DFT results

LiF(100), ligand transfer F* + Ti(NMe2)4 → NMe2* + TiF(NMe2)3, which hands NMe2 to a top Li atom (originally bonded to 5 F), 1.18 nm² cell / r²SCAN+rVV10 / length of the newly formed N-Li bond in the product 2.27 Å